First-principles data

EAM (force field) predicts that a (110)-oriented surface of TiNi2Al (Fm-3m) (4.2 Å thick) has a surface energy of 1.39 J/m2.
PET-OMat-S (machine-learned potential) predicts that the (10-10) surface of anti-CdI2-type Ti2O (P-3m1) (7.7 Å film) has a surface energy of 2.13 J/m2.
r2SCAN predicts that the (010) surface of W2Si3Ge (Amm2) (4.6 Å film) has a surface energy of 2.16 J/m2.
PBE+U gives the (11-20) surface of ZnHgTe2 (R3m) (4.5 Å film) (remark: doubtful: it includes the strain energy of another functional's geometry) a surface energy of 0.11 J/m2.
r2SCAN predicts that a (010)-oriented surface of W3Ge2Si4 (C2/m) (9.2 Å thick) (remark: doubtful: it includes the strain energy of another functional's geometry) has a surface energy of 2.17 J/m2.
PBEsol predicts that a (110)-oriented surface of HfTi2N3 (I4/mmm) (6.5 Å thick) has a surface energy of 1.52 J/m2.
WC gives a (001)-oriented surface of B20 PtAl (P2_13) (9.8 Å thick) (remark: doubtful: it includes the strain energy of another functional's geometry) a surface energy of 1.70 J/m2.
MACE-MPA-0+D3(BJ) (machine-learned potential) gives a (11-20)-oriented surface of ferroelectric LiTaO3 (R3c) (5.1 Å thick) a surface energy of 1.32 J/m2.
PBEsol gives a (11-20)-oriented surface of Mg2AsI (R3m) (8.8 Å thick) a surface energy of 0.30 J/m2.
r2SCAN predicts that a (110)-oriented surface of rock-salt NaBr (8.4 Å thick) has a surface energy of 0.32 J/m2. In the lab, NaBr (Fm-3m) shows a surface energy of 0.178 J/m² ((001) face, extrapolated to 0 K, cleavage or contact angle).
r2SCAN gives a (100)-oriented surface of Ruddlesden–Popper KLaTiO4 (9.5 Å thick) (remark: doubtful: it includes the strain energy of another functional's geometry) a surface energy of 0.94 J/m2.
PBE gives a (11-20)-oriented surface of HgZnS2 (P3m1) (5.9 Å thick) (remark: doubtful: it includes the strain energy of another functional's geometry) a surface energy of 0.27 J/m2.